crystal & symmetry & case & method & result \\
\hline
K2TlVS4 & I-42m & start: HSE06 & GW (G0W0 from HSE06) & theoretical band gap 3.14 eV \\
RhSn₄ & R3̄m & - & PBE & volume 25.2 Å³/atom \\
Hf₂Ni₂Sn & P6₃/mmc & - & r²SCAN & density 10.78 g/cm³; energy above competing phases 195 meV/atom; cohesive energy 5.47 eV/atom; states at Fermi level 0.09 per eV per atom \\
Au₃NbTe₄ & P4̄3m & - & r²SCAN+rVV10 & net magnetic moment 0.00 μB/atom \\